{"formula": "rock-salt MgO co-substituted on the Mg site by 2 Ti and 4 Li in 16 formula units", "case": "lowest arrangement found, stress-free, space group C2/m, pseudocubic axes a ≤ b ≤ c, single domain at 0 K and fixed strain", "xc": "LDA", "remark": "the same calculation in r2SCAN+rVV10 missed its lab check; r2SCAN+rVV10 misses the rise in permittivity seen in real (Be,Mg)O films", "smallest eigenvalue of the static dielectric tensor": 13.6, "middle principal value of the diagonalised static permittivity tensor": 13.7, "largest eigenvalue of the static dielectric tensor": 16.2}
{"formula": "NaTaO3 perovskite", "case": "(110) film at 0% biaxial strain, space group P-1, pseudocubic axes a ≤ b, single domain at 0 K and fixed strain", "xc": "r2SCAN+rVV10 with PBEsol's Born charges and ε∞", "remark": "this method missed its lab check; its force constants are noisier than usual; the soft mode is very sensitive to the pseudopotentials", "smallest eigenvalue of the static dielectric tensor": 116, "middle principal value of the diagonalised static permittivity tensor": 132, "largest eigenvalue of the static dielectric tensor": 292}
{"formula": "SrZrO3 (perovskite, 8 f.u.) with 1 Al-for-Zr and 1 Nb-for-Zr substitutions", "case": "lowest arrangement found, stress-free, space group P-1, pseudocubic axes a ≤ b ≤ c, single domain at 0 K and fixed strain", "xc": "LDA", "remark": "the same calculation in r2SCAN+rVV10 missed its lab check", "smallest eigenvalue of the static dielectric tensor": 33.2, "middle principal value of the diagonalised static permittivity tensor": 33.7, "largest eigenvalue of the static dielectric tensor": 78.1}
{"formula": "rutile-structured TiO2 with Ti-site Ce substitution (1 in 16 f.u.)", "case": "stress-free, space group Cm, the ideal rutile cell's axes a ≤ b, single domain at 0 K and fixed strain", "xc": "r2SCAN+rVV10 with PBEsol's Born charges and ε∞", "remark": "this method missed its lab check; the rutile cell can't hold a distortion that may lower it; functionals disagree over twofold along one direction; functionals disagree on how polar it is; the cell is polar, so this may be a frozen ferroelectric's response; undoped rutile TiO2 comes out much too soft", "smallest eigenvalue of the static dielectric tensor": 186, "middle principal value of the diagonalised static permittivity tensor": 294, "largest eigenvalue of the static dielectric tensor": 1470}
{"formula": "La-substituted BaZrO3 perovskite (2 La replacing Ba, 1 Ba vacancy, 8-f.u. cell)", "case": "lowest arrangement found, stress-free, space group Pm, pseudocubic axes a ≤ b ≤ c, single domain at 0 K and fixed strain", "xc": "PBEsol", "remark": "the same calculation in r2SCAN+rVV10 missed its lab check; the cell is polar, so this may be a frozen ferroelectric's response", "smallest eigenvalue of the static dielectric tensor": 36.2, "middle principal value of the diagonalised static permittivity tensor": 37.0, "largest eigenvalue of the static dielectric tensor": 58.1}
{"formula": "8-formula-unit BaZrO3 perovskite supercell with 1 Ce substituted for Zr", "case": "stress-free, space group R-3, pseudocubic axes a ≤ b ≤ c, single domain at 0 K and fixed strain", "xc": "LDA", "remark": "the same calculation in r2SCAN+rVV10 missed its lab check", "smallest eigenvalue of the static dielectric tensor": 42.4, "middle principal value of the diagonalised static permittivity tensor": 42.4, "largest eigenvalue of the static dielectric tensor": 65.6}
{"formula": "a (111) superlattice of perovskite SrTiO3 and BaZrO3", "case": "1 and 1 cation planes in turn, stress-free, space group P1, pseudocubic axes a ≤ b ≤ c, single domain at 0 K and fixed strain", "xc": "PBEsol", "remark": "the same calculation in r2SCAN+rVV10 missed its lab check; a very soft mode makes the permittivity uncertain normal to the layers; its symmetry isn't settled; omits the quantum motion that keeps real SrTiO3 non-polar", "smallest eigenvalue of the static dielectric tensor": 89.7, "middle principal value of the diagonalised static permittivity tensor": 175, "largest eigenvalue of the static dielectric tensor": 250}
{"formula": "coherent periodic TiO2/HfO2 multilayer in the anatase structure with (100)-oriented layers", "case": "2 and 2 cation planes in turn, stress-free, space group P2/c, the ideal anatase cell's axes, single domain at 0 K and fixed strain", "xc": "PBEsol", "remark": "the same calculation in r2SCAN+rVV10 missed its lab check; functionals give different space groups", "smallest eigenvalue of the static dielectric tensor": 20.0, "middle principal value of the diagonalised static permittivity tensor": 24.8, "largest eigenvalue of the static dielectric tensor": 67.1}
{"formula": "rock-salt MgO with 2 Al for Mg and 2 N for O in 16 formula units", "case": "lowest arrangement found, stress-free, space group Fmmm, pseudocubic axes a ≤ b ≤ c, single domain at 0 K and fixed strain", "xc": "PBEsol", "remark": "the same calculation in r2SCAN+rVV10 missed its lab check; r2SCAN+rVV10 misses the rise in permittivity seen in real (Be,Mg)O films", "smallest eigenvalue of the static dielectric tensor": 12.4, "middle principal value of the diagonalised static permittivity tensor": 13.0, "largest eigenvalue of the static dielectric tensor": 13.3}
{"formula": "rutile TiO2 with 1 La for Ti and 1 interstitial Li in 16 formula units", "case": "lowest arrangement found, stress-free, space group P1, the ideal rutile cell's axes a ≤ b, single domain at 0 K and fixed strain", "xc": "r2SCAN+rVV10 with PBEsol's Born charges and ε∞", "remark": "this method missed its lab check; the rutile cell is partly reconstructed; the rutile cell can't hold a distortion that may lower it; undoped rutile TiO2 comes out much too soft", "smallest eigenvalue of the static dielectric tensor": 89.2, "middle principal value of the diagonalised static permittivity tensor": 103, "largest eigenvalue of the static dielectric tensor": 205}
{"formula": "superlattice of alternating (110) layers of perovskite BaTiO3 and BaSnO3", "case": "3 and 1 cation planes in turn, stress-free, space group Pmm2, pseudocubic axes a ≤ b, single domain at 0 K and fixed strain", "xc": "PBEsol", "remark": "the same calculation in r2SCAN+rVV10 missed its lab check; the cell is polar, so this may be a frozen ferroelectric's response", "smallest eigenvalue of the static dielectric tensor": 23.8, "middle principal value of the diagonalised static permittivity tensor": 72.7, "largest eigenvalue of the static dielectric tensor": 176}
{"formula": "Zr-alloyed RP Sr5Ti4O13 (1 Ti → Zr per 2 f.u.)", "case": "stress-free, space group P1, the ideal Ruddlesden-Popper cell's axes a ≤ b, single domain at 0 K and fixed strain", "xc": "PBEsol", "remark": "the same calculation in r2SCAN+rVV10 missed its lab check; functionals disagree on whether it's polar; the cell is polar, so this may be a frozen ferroelectric's response", "smallest eigenvalue of the static dielectric tensor": 59.6, "middle principal value of the diagonalised static permittivity tensor": 260, "largest eigenvalue of the static dielectric tensor": 341}